Calculated properties

[HSE06 hybrid DFT] Ga2In3P4Sb (Cm, #8), sheared by +1.5% between the [100] and [010] axes: computed band gap = 1.2 eV
[HSE06 hybrid DFT] Fr2S2Se (Cmc2_1, #36) (remark: doubtful: it includes the strain energy of another functional's geometry): ΔE_mix vs. Cmc21 Fr2Se3 and Cmc21 Fr2S3 = 8.127 meV atom⁻¹
[r2SCAN+SOC] Ta2Nb7 (C2/m), +2% biaxial strain in the (100) plane: electronic density of states near the Fermi level (within about 0.2 eV) = 1.362 states/eV per atom
[TPSS] CaNRh (P4_2/mmc, #131): electronic density of states near the Fermi level (within about 0.4 eV) = 0.444 states/eV per atom